Simulation summary

adsorbate-free Ir (111) facet, surface Ir atom (bonded to 9 Ir, and to N of the adsorbate; 0.1 Å above the adsorbate-free surface's top heavy atom; one of 3 alike) beside intact adsorbed W(NtBu)2(NMe2)2, adsorbed at a surface density of 0.63 × 10¹⁴ per cm² by PBEsol ΔSCF on r²SCAN+rVV10 geometries (remark: its lab check passed, but had no case like this) => Ir 4f7/2 core-level binding energy (CLBE, Fermi-level reference, aligned to one measured peak) 60.69 eV, Ir 4f7/2 core-level shift with respect to the substrate line -0.12 eV